DFT results

LAK + defect scattering theory predicts that Rh on Si's site in Rh2Si (Pnma) (remark: not checked against measurements) has a Δρ$_{0}$,avg/c in the dilute limit of 60.0 μΩ cm per at.%. transition-state theory with Eckart tunneling on ωB97M-V//ωB97X-D3(BJ) gives the gas-phase reaction Ru(C2H5)Cp(CO) + C6H5OH → RuH(OC6H5)(C2H5)Cp(CO) (second reactant: a molecular model of a phenolic hydroxyl; surface modeled: an oxidised carbon mask, or a resist) (remark: not checked against measurements) a common logarithm of the high-pressure limiting rate coefficient in cm³ molecule⁻¹ s⁻¹ at 100 °C of -28.0, a common logarithm of the high-pressure limiting rate coefficient in cm³ molecule⁻¹ s⁻¹ at 200 °C of -25.5, a common logarithm of the high-pressure limiting rate coefficient in cm³ molecule⁻¹ s⁻¹ at 300 °C of -23.8 and a common logarithm of the high-pressure limiting rate coefficient in cm³ molecule⁻¹ s⁻¹ at 400 °C of -22.6. DFT (PBEsol) gives wurtzite-type AlN with yttrium substituted on 16.7% of the cation sites ((0001) film, equibiaxial strain -3%, one SQS realization, cell contents Al$_{40}$Y$_{8}$N$_{48}$) (remark: not checked against measurements) an ε$_{⊥}$^S (static, E ⊥ c) of 9.51 and a κ$_{33}$ (static, fixed strain) of 11.19. ωB97M-V//ωB97X-D3(BJ) predicts that the electron-induced dipolar dissociation of gaseous MoBr$_{4}$ into Br⁻ and MoBr$_{3}$⁺ (remark: not checked against measurements) has a 0 K thermochemical limit for the reaction of 8.25 eV.